Computed values

1. Ta3Mo3B2P (P-62m), no spin: r2SCAN theoretical bandgap 0.00 eV